1. ZrHf$_{2}$S$_{4}$Se$_{2}$ in P1, no. 1, Sb$_{Zr}$ defect, 1 in 4: HSE06+D3(BJ) computed maximum gap around the Fermi energy 0.834 eV, computed energy separation between the highest filled and lowest empty states 0.000 eV
2. Sn$_{5}$STe$_{4}$ in C2/m, no. 12, V$_{Sn}^{×}$ defect (site 2 of 3), 30-atom cell, from the pure elements: r2SCAN+rVV10 (remark: doubtful: the cells may differ in a second way, such as a distortion that only some of them made, so their differences needn't come from the stated change) formation enthalpy 0.46 eV
3. RbKPtTe2 in Imm2, (100) surface, 4.0 Å film: HSE06 computed energy band gap 0.36 eV
4. MgGeSbAs in I2$_{1}$2$_{1}$2$_{1}$, no. 24: mBEEF (remark: doubtful: it includes the strain energy of another functional's geometry) mixing energy relative to MgGeAs$_{2}$ and MgGeSb$_{2}$ in the I$\bar{4}$2d structure 26.17 meV per atom